{"compound": "cubic ScMnRh2", "space_group": "Fm-3m, no. 225", "method": "LDA", "density of states within about 0.4 eV of the Fermi level [states/eV per atom]": 0.515, "spin polarisation near the Fermi level [%]": 38.80, "largest spin moment on one atom [μB]": 3.504}
{"compound": "monoclinic NbVC", "space_group": "C2/m, no. 12", "method": "optPBE-vdW", "density of states within about 0.4 eV of the Fermi level [states/eV per atom]": 0.624}
{"compound": "monoclinic Nb3WMo6", "space_group": "P2_1/m, no. 11", "method": "HSE03", "density of states within about 0.4 eV of the Fermi level [states/eV per atom]": 0.447}
{"compound": "hexagonal Mg15Sb", "space_group": "P-6m2, no. 187", "system": "neutral vacant Mg site (site 2 of 5), supercell of 48 atoms", "method": "HSE", "density of states within about 0.4 eV of the Fermi level [states/eV per atom]": 0.348}
{"compound": "L21 MnRh2Al", "method": "BEEF-vdW", "density of states within about 0.4 eV of the Fermi level [states/eV per atom]": 0.588, "spin polarisation near the Fermi level [%]": 74.63, "largest spin moment on one atom [μB]": 3.401}
{"compound": "cubic GdAu2In", "space_group": "Fm-3m, no. 225", "system": "neutral Gd-on-In antisite, supercell of 32 atoms", "method": "r²SCAN", "density of states within about 0.4 eV of the Fermi level [states/eV per atom]": 0.401, "spin polarisation near the Fermi level [%]": -5.19, "net spin moment of the cell [μB]": 64.63, "largest spin moment on one atom [μB]": 6.845}
{"compound": "La2Ni2Ga", "space_group": "Cmmm", "method": "HSE", "density of states within about 0.4 eV of the Fermi level [states/eV per atom]": 0.567}
{"compound": "LiBa3Ta2O9", "space_group": "P-3m1", "method": "r²SCAN", "density of states within about 0.4 eV of the Fermi level [states/eV per atom]": 0.636}